| Compound | Space group | Case | Functional | Remark | Result | observed |
|---|---|---|---|---|---|---|
| pyrite-type GeN2 | Pa-3 | at 10 GPa | DD-r2SCANH | - | calculated band gap 4.6 eV | - |
| PdAgO2 | Pmmm | +2% biaxial strain in the (001) plane, other dimensions held | MACE-MPA-0 (machine-learned potential) | - | softest optical mode frequency at q = 0 (negative if unstable) 98.39 cm-1 | - |
| Mg6TeS4Se | Cm | - | r2SCAN | - | average Mg-site bond length (4 nearest neighbors) 2.533 Å | - |
| ordered ZnS0.25Se0.75 | P3m1 | - | PBEsol | without LO-TO splitting | maximum zone-center phonon frequency (no LO-TO splitting) 314 cm-1 | - |
| Au2HgSiS3Te | Cm | (001) plane strained biaxially by +2.25% | B3PW91 | - | strain energy 2.630 meV atom⁻¹; ⟨σ∥⟩ (tension positive) 0.738 GPa | - |
| Mo6PtCu | Pm-3 | - | WC | - | electronic DOS in a window of about ±0.2 eV centered on the Fermi energy 0.825 states/eV per atom | - |
| Ag2In2TeSe3 | C2 | - | HSE06 | - | formation enthalpy -0.5 eV per atom | - |
| ordered HgS0.25Te0.75 | Cm | - | HSE06 | - | volume per atom 33 Å^3/atom | - |
| Zr3SiC | Pm-3m | - | HSE06 | - | electronic DOS in a window of about ±0.2 eV centered on the Fermi energy 0.600 states/eV per atom | - |
| VTa3CN3 | P3m1 | - | SevenNet-l3i5 (machine-learned potential) | - | second-order elastic constant C44 113.7 GPa; Poisson's ratio (Hill) 0.307; speed of sound (longitudinal, polycrystalline) 6.383 km/s; polycrystalline transverse sound velocity 3.366 km/s; Debye temperature derived from elastic moduli 510.9 K | - |
| Mn2CoSn | F-43m | (111) plane strained biaxially by -2% | AM05 | - | electronic DOS in a window of about ±0.2 eV centered on the Fermi energy 1.316 states/eV per atom; average Fermi velocity 2.123 10⁵ m/s | - |
| CsNbS3 | Amm2 | - | PBEsol | - | bulk modulus K 18 GPa | - |
| Nb2RuMo2 | I4/mmm | - | PBEsol | - | ρ0 × λ (∥ c) 12.53 10⁻¹⁶ Ω m² | - |
| Cr2IrAu5 | I4/mmm | - | PET-OMat-S (machine-learned potential) | - | formation enthalpy 0.1 eV per atom | - |
| Mg2Cu3S4Te | R3m | +3% uniaxial strain parallel to [0001] | rVV10 | - | electronic DOS in a window of about ±0.2 eV centered on the Fermi energy 0.643 states/eV per atom | - |
| Y3PdAg2 | P4/mmm | at 1.5 GPa | HSE06 | without LO-TO splitting | maximum zone-center phonon frequency (no LO-TO splitting) 160 cm-1 | - |
| KRbMg3GeP4 | P2 | -2.4% uniaxial strain along [001] | LDA | - | volume per atom 24 Å^3/atom | - |
| Y2Pt6B | Fm-3m | - | SevenNet-l3i5 (machine-learned potential) | doubtful: the cell is unstable against strain in DFT | speed of sound (longitudinal, polycrystalline) 3.838 km/s; polycrystalline transverse sound velocity 1.439 km/s; Debye temperature derived from elastic moduli 190.2 K | - |
| rhombohedral perovskite lanthanum aluminate | - | [1-100], [11-20] shear strain component = +0.75% | r2SCAN | doubtful: the cell may not be fully relaxed | calculated minimum direct band gap 4.338 eV | unstrained LaAlO3 (perovskite, R-3c): band gap 5.6 eV |
| InGaAlAs3 | P3m1 | - | HSE06 | - | calculated minimum direct band gap 1.026 eV | - |
| MoFe3Si2 | P4/mmm | +1.6% uniaxial strain parallel to [001] | r2SCAN | - | a 2.702 Å; c-axis lattice parameter 9.104 Å; calculated density 7.985 g/cc; mean nearest-neighbour (NN) spacing 2.387 Å; min. Mo–1NN distance 2.633 Å; longest Mo bond length in the first coordination shell 2.702 Å | - |
| YCd2BiO6 | R3 | - | PBEsol | - | formation enthalpy -1.7 eV per atom | - |
| SrCaSc4O8 | F-43m | - | PBEsol | - | εs 19 | - |
| In2Au3As5 | R3m | - | rev-vdW-DF2 | doubtful: it includes the strain energy of another functional's geometry | formation enthalpy 0.2 eV per atom | - |
| Sr2PtSe | P4/mmm | - | RPA@r2SCAN | - | formation enthalpy -1.5 eV per atom | - |
| FePt2Ni | P4/mmm | - | optPBE-vdW | - | magnetic moment per atom 1.2 μB per atom | - |
| Cd2HgZnTe4 | P-4m2 | - | Stillinger-Weber (force field) | - | second-order elastic constant C44 20.59 GPa; Poisson's ratio (Hill) 0.321; speed of sound (longitudinal, polycrystalline) 3.291 km/s; polycrystalline transverse sound velocity 1.691 km/s; Debye temperature derived from elastic moduli 176.8 K | - |
| CoIn4 | Pm-3m | - | PET-OMat-S (machine-learned potential) | - | volume per atom 25 Å^3/atom | - |
| In4HgSeTe2 | P2/m | - | HSE06 | - | arithmetic mean of the Voigt and Reuss shear moduli 11.45 GPa; VRH-averaged elastic modulus E 31.29 GPa; Poisson's ratio (Hill) 0.366; speed of sound (longitudinal, polycrystalline) 2.732 km/s; polycrystalline transverse sound velocity 1.255 km/s; Debye temperature derived from elastic moduli 138.0 K | - |
| AgCd2InSe4 | I-42m | - | B3PW91 | - | volume per atom 29 Å^3/atom | - |
| Hg4SSe2Te | C2/m | - | r2SCAN | - | formation enthalpy -0.1 eV per atom | - |
| CdHg2Te3 | I-4m2 | - | r2SCAN+D3(BJ) | doubtful: so small a gap may close between the k-points | calculated band gap 0.1 eV | - |